Computed values

PET-OMat-S (machine-learned potential) run on AgSn2As3 (Cc) finished: E_f = -0.02 eV per atom
vdW-DF3-opt1 run on In₂AlP₃ (Cmc2₁, no. 36) (remark: doubtful: it includes the strain energy of another functional's geometry) finished: E_f = -0.33 eV per atom
r2SCAN+SOC run on Ba₃Ta₂O₇ (I4/mmm, no. 139), Y at the Ta position (YTa), 1 in every 4 substituted (remark: doubtful: it includes the strain energy of another functional's geometry) finished: substitution energy E_sub = -2.94 eV
HSE06 hybrid DFT run on K₂NaNbSe₄ (I4̄2m, no. 121), (100) face, 4.0 Å thick film finished: theoretical Eg (direct) = 2.758 eV
r2SCAN meta-GGA run on discandium carbide (Sc₂C) (P3̄m1, no. 164), Ti at the Sc position (TiSc), 1 in every 18 substituted finished: substitution energy E_sub = 0.09 eV
HSE12s run on HfTaC₂ (P4/nmm, no. 129), (100) face, 9.6 Å thick film finished: theoretical band-gap energy = 0.00 eV
r2SCAN+rVV10 run on trigonal Se (P3121), Mg substituting for Se, 1.85% Mg finished: cell length a = 4.259 Å, unit cell dimension c = 5.037 Å, mean dopant–neighbour distance over the 2 closest atoms = 2.597 Å, lattice volume change on a per-atom basis = -1.099 %
r2SCAN meta-GGA run on MgTi₂Pt₂ (P4/mbm, no. 127), (100) face, 11.3 Å thick film finished: E_vac − EF = 4.07 eV
r2SCAN meta-GGA run on VCo₃Ni₄ (I4/mmm, no. 139) (remark: doubtful) finished: mean density of states in a window of roughly ±0.2 eV centred on EF = 0.719 states/eV per atom, near-EF spin polarization = -39.55 %, maximum local spin moment = 2.054 μ_B
HSE06 hybrid DFT run on TaIrO₄ (C2/m, no. 12), (001) face, 12.7 Å thick film finished: conduction band minimum below the vacuum level = 3.13 eV
DFT (PBEsol) run on Au3Ag2Sn2 (C2/m), (001) surface, 12.7 Å film finished: mean density of states in a window of roughly ±0.2 eV centred on EF = 0.291 states/eV per atom
HSE06 hybrid DFT run on Rh₇Co₂ (P3̄1m, no. 162) (remark: not the ground state) finished: theoretical band-gap energy = 0.00 eV